SevenNet-l3i5 (machine-learned potential) run on LaRu2NiGa4 (R-3m) finished: shear modulus (Hill average) = 35.11 GPa, Young's modulus (Hill average) = 96.19 GPa, elastic constant C11 = 190.3 GPa, elastic constant C12 = 120.0 GPa, elastic constant C13 = 86.65 GPa, elastic constant C33 = 157.1 GPa
r²SCAN+SOC run on Yb₂CN₂O₂ (P-3m1), Se_N, site fraction 1/8 (remark: doubtful: it includes the strain energy of another functional's geometry) finished: substitution energy = 1.47 eV
r²SCAN run on MgZnSe2 (Pmc21) finished: formation energy = -1.14 eV per atom
HSE run on Pd₂Ni (I4/mmm), (001) slab, slab thickness = 16.3 Å (remark: doubtful: it includes the strain energy of another functional's geometry) finished: surface energy = 1.11 J/m²